gas-phase dissociation CNMe⁺ → NMe⁺ (rearranged) + C, parent molecule: methyl isocyanide by ωB97M-V//ωB97X-D3(BJ) (remark: not checked against measurements) -> fragmentation energy at 0 K 4.92 eV
amorphous In-Ga oxide (In:Ga = 1:1), O atom (bonded to 1 In and 2 Ga; 3.20 Å from the defect) at an O vacancy holding two H (charge 0; as two H on metals; the missing O was bonded to 1 In and 2 Ga; nearest metals Ga at 1.9 Å, Ga at 2.0 Å, In at 2.2 Å, In at 3.2 Å and Ga at 3.2 Å) by r2SCAN (remark: not checked against measurements; a learned potential made the glass; with the core hole its sign may differ) -> initial-state oxygen 1s core-electron binding energy minus its mean value in the film without defects -0.63 eV, initial-state O 1s core-level binding energy shift relative to the same atom in the defect-free structure -0.02 eV
gas-phase dissociative ionization e⁻ + InCl2(NEtMe) → InCl(NEtMe) + Cl⁺ + 2 e⁻ by r2SCAN-D4//ωB97X-D3(BJ) (remark: not checked against measurements) -> thermochemical threshold at 0 K 16.62 eV
single H2 molecule in an interstitial position in amorphous 1:1 Ga-Zn oxide, average over sites adjacent to voids by r2SCAN (remark: a learned potential made the glass; not checked against measurements) -> lowest single-hop Ea (H2 → metal–H + OH, q = 0) 0.63 eV, minimum energy barrier for one H2 hop to another site at charge 0 0.76 eV
SiO2 on polar-face Al0.25Ga0.75N, model's 4 N atoms bonded to two Ga, one Al and one Si in the Al0.25Ga0.75N in a stack by PBEsol on HSE06 geometries (remark: atoms' shifts narrowly missed their lab check; one small model of the interface) -> average N 1s binding-energy shift in the initial-state approximation, referenced to the mean of the nitrogen atoms inside the Al0.25Ga0.75N 0.13 eV, minimum initial-state ΔBE(N 1s) vs. mean line in the Al0.25Ga0.75N interior -0.18 eV, highest initial-state N 1s core-level shift with respect to the mean in the Al0.25Ga0.75N interior 0.44 eV
an extra Sn atom in amorphous Ti42Si8N50, relaxed from the largest voids, mean over sites by PBEsol on r2SCAN geometries (remark: the same calculation in r2SCAN missed its lab check; a learned potential made the glass; the glass settled further at some sites; single hops understate the barrier to diffusion) -> lowest hopping barrier (single jump) 2.75 eV, transition-state solution energy for the easiest hop, relative to bulk tin 3.10 eV
non-crystalline InGaZnO4, Zn atom (bonded to 5 O; 2.90 Å from the defect) at interstitial H (charge +1; as a hydroxyl; nearest metals Zn at 2.3 Å, Zn at 2.6 Å, Zn at 2.6 Å, Zn at 2.7 Å and Ga at 2.8 Å) by r2SCAN (remark: not checked against measurements; a learned potential made the glass; without the cell's charged background, about 0.2 eV higher per unit of positive charge; with the core hole its sign may differ) -> initial-state zinc 1s core-electron binding energy minus its mean value in the film without defects -0.09 eV, initial-state Zn 1s core-level binding energy shift relative to the same atom in the defect-free structure 0.05 eV
a-SiO2 with a surface Si-CH3 concentration of 4.1 × 10¹⁴ cm⁻², etch step (*O)3Si(CH3) + H2O(g) → (*O)2Si(CH3)(OH) + *OH (H2O breaking the Si-O back bond), initial d(Si-O) = 1.62, 1.64, 1.67 Å and d(Si-C) = 1.85 Å at the reacting Si, 1.62 Å bond broken, cell area 1.45 nm² by rev-vdW-DF2//r2SCAN+rVV10 (remark: not checked against measurements; may include the release of crowding strain; one patch of a glass that a learned potential made; one site of one small amorphous model) -> ΔE_rxn from isolated reactants to product 0.27 eV
H-free amorphous silicon oxycarbide with 9 at.% C (Si42C10O64 model), reaction Si-O + H2O → Si-OH + H-O of one molecule with one Si-O bond, one bond selected for low ETS, r = 1.67 Å, CN(attacked Si) = 4 O, CN(leaving O) = 2 Si, θ(Si–O–Si) = 133° by transition-state theory on r2SCAN+rVV10 (remark: not checked against measurements; the glass is a bond-switching model; other bonds change too; may be several orders of magnitude too high; no tunnelling or back reaction) -> common logarithm of the rate per bond in s⁻¹ at sorption equilibrium with 1 bar of gas at 25 °C 2.7
bare α-Al2O3 (0001) substrate, O atom (bonded to N, and to Al of the surface) of intact adsorbed N2O, adsorbed at an areal density of 0.73/nm² by r2SCAN ΔSCF on r2SCAN+rVV10 geometries (remark: not checked against measurements) -> O 1s BE shift, initial-state part (reference: O bonded to N in gas-phase N2O) 1.55 eV
a-InGaZnO (In:Ga:Zn = 1:4:1), In atom (bonded to 5 O; to 6 O without the defect; 2.46 Å from the defect) at an O vacancy holding two H (charge 0; as two H on metals; the missing O was bonded to 1 In and 2 Ga; nearest metals Ga at 2.1 Å, Ga at 2.4 Å, In at 2.5 Å, Ga at 2.9 Å and Ga at 3.3 Å) by r2SCAN (remark: such values missed their lab check, which had only other elements; a learned potential made the glass) -> ¹¹⁵In quadrupolar coupling constant C_Q 268 MHz, quadrupole asymmetry parameter η 0.42
SnCl4 on amorphous HfO2 with 6.7 OH/nm², molecular adsorption, coverage 0.84 nm⁻² by rev-vdW-DF2//r2SCAN+rVV10 (remark: not checked against measurements; one small patch, and a learned potential made the glass) -> adsorption energy (negative if bound) -1.75 eV
reaction Co(CO)* → Co* + CO* on Si-terminated CoSi2(111) precovered with 16.1 Si per nm², in-plane cell area 1.12 nm² by r2SCAN+rVV10//rev-vdW-DF2 (remark: the same calculation in rev-vdW-DF2 missed its lab check on clean surfaces' barriers; the saddle has no imaginary mode on a rigid slab) -> activation energy from the adsorbed reactant 1.88 eV, Ea of the reverse step, with the products adsorbed apart as the reference 0.03 eV, difference in gas-referenced transition-state energy between the covered and clean surfaces (covered − clean) 0.86 eV
a-InGaZnO (In:Ga:Zn = 2:1:1), O atom (bonded to 1 In, 1 Ga and 1 Zn at 1.83 to 2.08 Å) (the lower in coupling of 2 such), undefected host, quenched structure no. 5 by HSE06 on r2SCAN geometries (remark: such values missed their lab check; a learned potential made the glass) -> ¹⁷O quadrupole coupling constant (C_Q) 5.52 MHz
anatase TiO2 with 1 Al for Ti and 1 Ta for Ti in 8 formula units, lowest arrangement found, stress-free, space group P-42m, the ideal anatase cell's axes a ≤ b by LDA (remark: not checked against measurements) -> unit cell parameter a 3.739 Å, b 3.739 Å, c 9.511 Å, Vf.u. 33.25 Å3
gas-phase dissociation BCl2(SMe) → BCl2 + SMe by ωB97M-V//ωB97X-D3(BJ) (remark: not checked against measurements) -> bond dissociation energy (BDE) at 0 K 4.49 eV
the gas-phase reaction InMe2(NiPr2) → InHMe2 + iPrN=CMe2 by transition-state theory on CCSD(T)//PBE0-D3(BJ) (remark: not checked against measurements) -> log10 of the first-order rate coefficient at the high-pressure limit, in s⁻¹, at 200 °C -0.9, log10 of the first-order rate coefficient at the high-pressure limit, in s⁻¹, at 300 °C 1.6, log10 of the first-order rate coefficient at the high-pressure limit, in s⁻¹, at 400 °C 3.4
SiCl2(a) → SiCl(a) + Cl(a) on the Si-terminated (10-12) face of NbSi2 by rev-vdW-DF2 -> Si–Cl distance in the transition state, breaking bond 2.34 Å, ν_imag of the transition state (magnitude, slab frozen) 31 cm⁻¹, net QTAIM charge on the adsorbate in the transition state -0.60 e, zero-point vibrational energy correction to the forward reaction barrier -0.02 eV
short-circuited Cu(111)/wurtzite Al0.67Sc0.33N(0001)/Cu(111) capacitor, 8 cation monolayers, alloy ordered with zigzag chains of the minor cation, misfit taken up by straining the fcc Cu, atomically abrupt interfaces, no domain walls, numbering starts at the interface with negative polarization charge by r2SCAN+rVV10 (remark: not checked against measurements) -> g(EF) for cation layer 1 0.020 per eV per cation, g(EF) for cation layer 2 0.0060 per eV per cation, g(EF) for cation layer 3 0.00051 per eV per cation, g(EF) for cation layer 4 0.00010 per eV per cation, g(EF) for cation layer 5 0.00014 per eV per cation, g(EF) for cation layer 6 0.00067 per eV per cation
a-InGaZnO (In:Ga:Zn = 4:1:1), Zn atom (bonded to 5 O; 3.15 Å from the defect) at interstitial H (charge -1; as a hydroxyl; nearest metals Ga at 2.5 Å, Zn at 2.7 Å, In at 2.7 Å, Zn at 3.1 Å and In at 3.2 Å) by r2SCAN (remark: not checked against measurements; a learned potential made the glass; it may ionize in a larger cell; metals trap two of the electrons, and in HSE06 such forms are almost never as stable as charge +1; without the cell's charged background, about 0.2 eV higher per unit of positive charge; with the core hole its sign may differ) -> initial-state zinc 1s core-electron binding energy minus its mean value in the film without defects 0.27 eV, initial-state Zn 1s core-level binding energy shift relative to the same atom in the defect-free structure -0.02 eV
a-InGaZnO (In:Ga:Zn = 1:3:2), O atom (of those within 4 Å) whose 1s level changes most at an O vacancy holding one H (charge -1; with two electrons trapped on metals) by LAK ΔSCF on r2SCAN geometries (remark: not checked against measurements; a learned potential made the glass; some sites may ionize in a larger cell; some sites aren't minima in HSE06; some sites include a lasting rearrangement of the glass; most sites are probably less stable than at charge +1) -> 1σ spread of the O 1s core-level binding-energy shift over 17 sites 0.48 eV
gas-phase reaction InCl2(NHtBu) → InCl2 + NHtBu by ωB97M(2)//PBE0-D3(BJ) (remark: not checked against measurements) -> ΔH_diss(298 K) of the bond 275.2 kJ/mol
a-InGaZnO (In:Ga:Zn = 3:1:1), O atom (bonded to 4 In; 3.72 Å from the defect) at interstitial H (charge -1; as a hydroxyl; nearest metals In at 2.7 Å, In at 2.7 Å, In at 3.0 Å, In at 3.3 Å and In at 3.5 Å) by HSE06 on r2SCAN geometries (remark: such values missed their lab check; a learned potential made the glass; it may ionize in a larger cell; metals trap two of the electrons, and in HSE06 such forms are almost never as stable as charge +1) -> ¹⁷O quadrupole coupling constant (C_Q) 2.84 MHz
an isolated pair of neutral H and Ni atoms, lowest electronic state found, the interaction energy over the bare nuclei's repulsion by scalar-relativistic r2SCAN (remark: not checked against measurements) -> screening function at an interatomic distance of 0.6 Å 0.0449, screening function at an interatomic distance of 0.7 Å 0.0278, screening function at an interatomic distance of 0.8 Å 0.0159, screening function at an interatomic distance of 0.9 Å 0.00725, screening function at an interatomic distance of 1 Å 0.000951, screening function at an interatomic distance of 1.1 Å -0.00358
indium zinc oxide (amorphous, 1 In per 1 Zn), O atom (bonded to 2 In and 2 Zn; 3.24 Å from the defect) at interstitial H (charge +1; as a hydroxyl; nearest metals Zn at 2.3 Å, Zn at 2.5 Å, In at 2.7 Å, Zn at 2.7 Å and In at 2.9 Å) by LAK on r2SCAN geometries (remark: such values missed their lab check; a learned potential made the glass; includes a lasting rearrangement of the glass; the sign means little, as η is near 1) -> ¹⁷O quadrupole coupling constant (C_Q) 1.31 MHz
loss of H from the side group of cyclo[C(C(CH)(CH2))CH(O)CHC(C)CHCH]* to the surface, giving cyclo[C(C(C)(CH2))CH(O)CHC(C)CHCH]* + H*, on Ru(0001) by RPBE//rev-vdW-DF2 (remark: not checked against measurements) -> reaction energy with each species adsorbed separately -0.17 eV
pristine TiN(100), reaction [C6H6N]* + RuCp2 → C5H5* + [C6H6N]Ru(C5H5) (RuCp2 = bis(cyclopentadienyl)ruthenium) at a full inhibitor layer of aniline (bound by aniline → C6H6N* + ½ H2; 4.5 per nm²), A = 1.78 nm² per cell by r2SCAN+rVV10 (remark: not checked against measurements; from a constrained structure, not a true saddle) -> energy of the transition state with respect to the separated reactants 4.28 eV
Ir(cyclo[C(CH2)CHCHCHCH]) adsorbed on Ir(211) by RPBE//rev-vdW-DF2 (remark: the same calculation in rev-vdW-DF2 missed its lab check) -> formation energy E_f with respect to solid iridium and gaseous CH4 and H2 5.99 eV
α-Si3N4, Fe_Si defect, Wyckoff position 6c, coordinated by 4 N at an average distance of 1.74 Å by HSE06 -> shortest Fe–N separation, defect charge +1 1.76 Å, displacement of Fe from the lattice site in charge state +1 0.09 Å, shortest Fe–N separation, defect charge 0 1.83 Å, displacement of Fe from the lattice site in charge state 0 0.06 Å, shortest Fe–N separation, defect charge -1 1.88 Å, displacement of Fe from the lattice site in charge state -1 0.06 Å
Si(100)-(2×1), with one OH and one H on each dimer, and every OH on the same side of the row, Mo(CO)6 adsorbed, 1.18 nm² cell, gas at 10 Pa by transition-state theory on rev-vdW-DF2//r2SCAN+rVV10 (remark: not checked against measurements) -> log10(equilibrium coverage) of the molecularly adsorbed species at 250 °C, as a fraction of sites and with reactions neglected -10.0
an α-In2Se3-type monolayer of Ga2Se3, at +1% biaxial strain, in a form with sixfold metals and the middle anion moved along a lattice vector, on the polar form's lattice by r2SCAN (remark: not checked against measurements) -> relative energy (polar phase set to zero) -4.32 meV per 5-atom cell
ZnTe (F-43m), Sb_Te at the (111) CTB, rotational twin, charge state -1 by r2SCAN (remark: not checked against measurements) -> dopant segregation energy at the site closest to the fault plane, taken from the side of the polar fault with the lower dopant energy, negative values meaning segregation is favored 0.013 eV, dopant segregation energy at the most favorable site near the fault, taken from the side of the polar fault with the lower dopant energy, negative values meaning segregation is favored 0.000 eV